DFT results

A sodium dopant on a tin site in rutile O2Sn in P4_2/mnm (12.5% Na) was studied in r2SCAN, where its net spin moment of the cell equals 3 μB and its largest spin moment on one atom equals 0.514 μB.
Within GW (G₀W₀@r2SCAN), Ti substituting for Ge in GeS2 in I-42d (1 in 10) is found to have a calculated widest gap near the Fermi level of 3.381 eV and a calculated gap between filled and empty levels of 3.381 eV. In the lab, undoped GeS2 (amorphous) shows an optical gap of 3.15 eV.
Within PBEsol, an iron dopant on a rhodium site in Co2NbRh in P4/mmm (1 in 8) (remark: doubtful: the cells may differ in a second way, such as a distortion that only some of them made, so their differences needn't come from the stated change) is found to have a density of states within about 0.4 eV of the Fermi level of 0.953 states/eV per atom.
AlO6ScY2 in R-3 was studied in PBEsol, where its formation energy equals -3.5 eV per atom.
Within HSE06+D3, an ultrathin sheet of IOSc in C2/m (2 layers) is found to have an ionization energy of 6.4 eV.
Within MACE-MPA-0 (machine-learned potential), a boron dopant on a nitrogen site (site 2 of 3) in C3Hf5N3Ti in P3m1 (1 in 9) is found to have a substitution energy of 2.4 eV.
Within HSE06, BaN3W in P1 is found to have a calculated widest gap near the Fermi level of 1.775 eV and a calculated gap between filled and empty levels of 1.775 eV.
An indium dopant on a zinc site (next to 12 Zn) in PdZn7 in Fm-3m (1 in 28) was studied in AM05 (remark: doubtful: it includes the strain energy of another functional's geometry), where its substitution energy equals 0.9 eV.
Within optB88-vdW, a neutral chromium monovacancy (14-fold site) in Cr3V2 in I4/mmm (25-atom cell, V-rich) (remark: doubtful: it includes the strain energy of another functional's geometry) is found to have a formation energy of 2.9 eV.
A phosphorus dopant on a sulfur site in Pd3S in Cmcm (6.25% P) was studied in HSEsol, where its density of states within about 0.4 eV of the Fermi level equals 0.307 states/eV per atom.
Within optB88-vdW+U, a neutral Cu interstitial in RbCrSe2 in R3m (28-atom cell) is found to have a net spin moment of the cell of 22 μB and a largest spin moment on one atom of 3.496 μB.
A (110)-oriented surface of ordered W0.5Mo0.5Al in P4mm (9.1 Å film) was studied in mBEEF, where its work function equals 4.5 eV.
A neutral hydrogen interstitial in IrMoO6Ru in P3m1 (36-atom cell) was studied in r2SCAN (remark: doubtful), where its spin polarisation near the Fermi level equals 10.57 % and its net spin moment of the cell equals 7.674 μB.
The (010) surface of Ca2AuGe2 in C2/m (4.4 Å film) was studied in HSE06, where its density of states within about 0.2 eV of the Fermi level equals 0.479 states/eV per atom.
CaZrP2 in R3m was studied in PBEsol, where its density of states within about 0.2 eV of the Fermi level equals 0.214 states/eV per atom, its mean Fermi velocity equals 5.259 10⁵ m/s, its shear modulus (Hill average) equals 46.45 GPa, its Young's modulus (Hill average) equals 117.9 GPa, its elastic constant C11 equals 137.5 GPa and its elastic constant C12 equals 52.29 GPa.
Within mBEEF, Nb4Sn3 in I4/mmm is found to have a density of states within about 0.2 eV of the Fermi level of 0.649 states/eV per atom.